Compound	System	Theory	Remark	ε(+2/+1) − E_VBM, a-In2O3 [eV]
V_O with NH added, near the amorphous HfO2/amorphous In2O3 interface	d_int = 2.4 Å (in a-In2O3, from interface #1)	HISS	one site in one model; a metastable level in HSE06; the glass itself may hold the carrier; the passivant doesn't stay bonded at the defect; includes a wider rearrangement of the stack; its depth differs with its charge; the same calculation in HSE06 missed its lab check	2.22